| Compound | Case | Theory | Remark | Result |
|---|---|---|---|---|
| bare Cu2O(111) | ordered monolayer of the phosphonic acid C4H11O3P (R-PO(OH)2 → RPO3H* + H*, R = butyl, H* on a surface anion), 4.84 molecules per nm², 3 per cell | r2SCAN+rVV10 on rev-vdW-DF2 geometries | not checked against measurements; a non-stoichiometric surface may be more stable; not every molecule is bonded to the surface; protons moved, so the layer isn't quite the equation's product; includes a rearrangement of the surface | reaction energy per molecule (from the uncoated surface and the gas, negative if favourable) -2.38 eV |
| bare Cu(100) surface | ordered monolayer of the alkyne C14H26 (R-C≡CH → RCC* + ½ H2, R = dodecyl), molecular coverage 5.26 nm⁻², 2 per periodic cell | rev-vdW-DF2 | not checked against measurements | reaction energy per molecule (from the uncoated surface and the gas, negative if favourable) -1.97 eV; reaction energy per area (from the uncoated surface and the gas, negative if favourable) -10.3 eV/nm²; work function of the uncoated surface 4.81 eV |
| adsorbate-free monoclinic HfO2(-111) surface | ordered monolayer of the carboxylic acid C12H24O2 (R-COOH → RCOO* + H*, R = undecyl, H* on a surface anion), molecular coverage 4.58 nm⁻², 2 per periodic cell | BEEF-vdW on rev-vdW-DF2 geometries | not checked against measurements | reaction energy per molecule (from the uncoated surface and the gas, negative if favourable) -2.14 eV |
| bare Pt(111) | ordered monolayer of the thiol C8H18S (R-SH → RS* + ½ H2, R = octyl), 3.75 molecules per nm², 1 per cell | rev-vdW-DF2 | not checked against measurements | reaction energy per molecule (from the uncoated surface and the gas, negative if favourable) -2.22 eV; reaction energy per area (from the uncoated surface and the gas, negative if favourable) -8.3 eV/nm²; work function of the uncoated surface 5.97 eV |
| adsorbate-free monoclinic ZrO2(-111) surface | ordered monolayer of the phosphonic acid C18H39O3P (R-PO(OH)2 → RPO3H* + H*, R = octadecyl, H* on a surface anion), molecular coverage 4.51 nm⁻², 2 per periodic cell | rev-vdW-DF2 | not checked against measurements; a proton has passed between the heads, so the equation gives their average form | reaction energy per molecule (from the uncoated surface and the gas, negative if favourable) -3.92 eV; reaction energy per area (from the uncoated surface and the gas, negative if favourable) -17.7 eV/nm² |
| bare (0001) surface of α-Al2O3 | ordered monolayer of the sulfonic acid C6H6O3S (R-SO3H → RSO3* + H*, R = phenyl, H* on a surface anion), molecular coverage 5.11 nm⁻², 2 per periodic cell | BEEF-vdW on rev-vdW-DF2 geometries | not checked against measurements; includes a rearrangement of the surface | reaction energy per molecule (from the uncoated surface and the gas, negative if favourable) -2.06 eV |
| bare Ru(0001) surface | ordered monolayer of the phosphonic acid C11H25O3P (R-PO(OH)2 → RPO3H* + ½ H2, R = undecyl), molecular coverage 3.17 nm⁻², 1 per periodic cell | BEEF-vdW on rev-vdW-DF2 geometries | not checked against measurements | reaction energy per molecule (from the uncoated surface and the gas, negative if favourable) -2.05 eV; work function of the uncoated surface 5.23 eV |
| adsorbate-free TiN(100) | ordered monolayer of the amine C12H27N (R-NH2 → RNH2*, R = dodecyl), molecular coverage 4.48 nm⁻², 2 per periodic cell | r2SCAN+rVV10 on rev-vdW-DF2 geometries | not checked against measurements | reaction energy per molecule (from the uncoated surface and the gas, negative if favourable) -1.87 eV; work function of the uncoated surface 2.78 eV |
| bare Co(0001) surface | ordered monolayer of the carboxylic acid C7H6O2 (R-COOH → RCOO* + ½ H2, R = phenyl), molecular coverage 3.81 nm⁻², 2 per periodic cell | BEEF-vdW on rev-vdW-DF2 geometries | not checked against measurements | reaction energy per molecule (from the uncoated surface and the gas, negative if favourable) -1.05 eV; work function of the uncoated surface 5.14 eV |
| α-cristobalite SiO2(101) (4.9 single silanols/nm²) | ordered monolayer of the silanetriol C12H25F3O3Si (O-H* + R-Si(OH)3 → O-Si(OH)2R* + H2O, R = 12,12,12-trifluorododecyl), molecular coverage 4.9 nm⁻², 2 per periodic cell | rev-vdW-DF2 | not checked against measurements; the silanes aren't cross-linked | reaction energy per molecule (from the uncoated surface and the gas, negative if favourable) -1.56 eV; reaction energy per area (from the uncoated surface and the gas, negative if favourable) -7.7 eV/nm² |
| clean (101) facet of anatase-phase TiO2 | ordered monolayer of the amine C10H6F17N (R-NH2 → RNH2*, R = 1H,1H,2H,2H-perfluorodecyl), molecular coverage 2.07 nm⁻², 2 per periodic cell | rev-vdW-DF2 | not checked against measurements | reaction energy per molecule (from the uncoated surface and the gas, negative if favourable) -1.96 eV; reaction energy per area (from the uncoated surface and the gas, negative if favourable) -4.1 eV/nm² |
| adsorbate-free monoclinic WO3(001) surface | ordered monolayer of the sulfonic acid C18H38O3S (R-SO3H → RSO3* + H*, R = octadecyl, H* on a surface anion), molecular coverage 3.69 nm⁻², 2 per periodic cell | BEEF-vdW on rev-vdW-DF2 geometries | not checked against measurements | reaction energy per molecule (from the uncoated surface and the gas, negative if favourable) -1.93 eV |
| bare Mo(110) | ordered monolayer of the carboxylic acid C7H6O2 (R-COOH → RCOO* + ½ H2, R = phenyl), 4.77 molecules per nm², 2 per cell | BEEF-vdW on rev-vdW-DF2 geometries | not checked against measurements; a carboxylate has bent over, and binds through its carbon too | reaction energy per molecule (from the uncoated surface and the gas, negative if favourable) -1.98 eV |
| bare wurtzite ZnO(10-10) | ordered monolayer of the phosphonic acid C12H27O3P (R-PO(OH)2 → RPO3H* + H*, R = dodecyl, H* on a surface anion), molecular coverage 2.39 nm⁻², 2 per periodic cell | rev-vdW-DF2 | not checked against measurements | reaction energy per molecule (from the uncoated surface and the gas, negative if favourable) -4.07 eV; reaction energy per area (from the uncoated surface and the gas, negative if favourable) -9.7 eV/nm² |
| bare Au(111) surface | ordered monolayer of the thiol C12H10S (R-SH → RS* + ½ H2, R = biphenyl-4-yl), molecular coverage 3.92 nm⁻², 2 per periodic cell | BEEF-vdW on rev-vdW-DF2 geometries | not checked against measurements; without the metal adatoms that real thiolates bind; without the herringbone reconstruction | reaction energy per molecule (from the uncoated surface and the gas, negative if favourable) -0.44 eV |
| bare Rh(111) | ordered monolayer of the thiol C12H26S (R-SH → RS* + ½ H2, R = dodecyl), 4.6 molecules per nm², 2 per cell | BEEF-vdW on rev-vdW-DF2 geometries | not checked against measurements | reaction energy per molecule (from the uncoated surface and the gas, negative if favourable) -2.27 eV; work function of the uncoated surface 5.36 eV |
| bare W(110) surface | ordered monolayer of the carboxylic acid C13H10O2 (R-COOH → RCOO* + ½ H2, R = biphenyl-4-yl), molecular coverage 4.04 nm⁻², 2 per periodic cell | r2SCAN+rVV10 on rev-vdW-DF2 geometries | not checked against measurements | reaction energy per molecule (from the uncoated surface and the gas, negative if favourable) -2.94 eV; work function of the uncoated surface 5.02 eV |
| H-terminated Si(111) (one H per surface Si atom) | ordered monolayer of the alkene C10H20 (Si-H* + R-CH=CH2 → Si-CH2CH2R*, R = octyl), molecular coverage 3.91 nm⁻², 2 per periodic cell | r2SCAN+rVV10 on rev-vdW-DF2 geometries | not checked against measurements | reaction energy per molecule (from the uncoated surface and the gas, negative if favourable) -2.10 eV |